When tetragonal scheelite VBiO4(001) surface (5.8 Å film) is calculated with r2SCAN, the ionization energy is 7.6 eV.
We ran PBE on antifluorite Na2O(111) surface (12.8 Å film) and found that its ionization energy is 2.8 eV.
When Al2GaInSb4(010) surface (Cm, monoclinic) (11.0 Å film) is calculated with PBEsol, the ionization energy is 4.7 eV.
When a sheet of BN (P-6m2, hexagonal) (3 layers) is calculated with rev-vdW-DF2, the ionization energy is 5.9 eV.
We ran PBEsol+D3 on the (11-20) surface of LiAlS2 (P3m1) (5.6 Å film) and found that its ionization energy is 6.2 eV.
When the (11-20) surface of wurtzite InSb (P63mc) (6.9 Å film) is calculated with revTPSS, the ionization energy is 5.0 eV. When InSb (F-43m) is measured, the ionisation energy is 4.8 eV (photoemission threshold).
We ran r2SCAN on TaTiO4(110) surface (I4_1md, tetragonal) (9.5 Å film) and found that its ionization energy is 4.6 eV.
We ran r²SCAN+D3(BJ) on a sheet of α-As2Te3 (C2/m) (1 layer) and found that its ionization energy is 4.8 eV.
When a sheet of H4CdZnO4 (P2/m, monoclinic) (1 layer) is calculated with LDA, the ionization energy is 4.3 eV.
When AlIn2As2Sb(11-20) surface (P3m1, trigonal) (6.5 Å film) is calculated with HSE06, the ionization energy is 5.4 eV.
We ran RPBE on a (001) film of TiO2 (about 9 Å thick, with Se for the outermost O) and found that its ionization energy is 6.5 eV.
When a sheet of La2GeBr2 (R-3m, rhombohedral) (3 layers) is calculated with BLYP+D3, the ionization energy is 4.4 eV.
When a sheet of BiCaS2F is calculated with WC, the ionization energy is 5.2 eV.
When ZnCdSe2(11-20) surface (R3m, rhombohedral) (12.6 Å film) is calculated with LDA, the ionization energy is 5.8 eV.
We ran PBEsol on IrSnO4(110) surface (I4_1md, tetragonal) (9.3 Å film) and found that its ionization energy is 6.2 eV.
We ran r²SCAN+rVV10 on a sheet of 2H-SnS2 (P-3m1, trigonal) (2 layers) and found that its ionization energy is 7.0 eV. When SnS2 (P-3m1) is measured, the ionisation energy is 6.44 eV (single crystal, 300 K, slight surface contamination, possible band bending, XPS).